Relaxed structures from a DFT study of the gas-phase ligand exchange WH3Br2 + SiH4 → WH4Br + SiH3Br

They can include metastable forms and fragments. Learned potentials proposed many of the starting structures.

The products' complex (2 Br, 7 H, 1 Si and 1 W atoms, doublet), relaxed in ωB97X-D3(BJ):
11
pbc="F F F"
W 0.143 0.645 0.76
Br 1.963 -1.362 0.024
Br 1.476 1.492 2.58
H -1.446 0.865 1.259
H -0.647 1.991 0.14
H -0.647 -0.818 1.107
Si -0.022 -1.031 -1.068
H -0.781 -2.291 -0.965
H -1.047 0.162 -0.578
H 0.305 -0.747 -2.478
H 0.702 1.093 -0.78
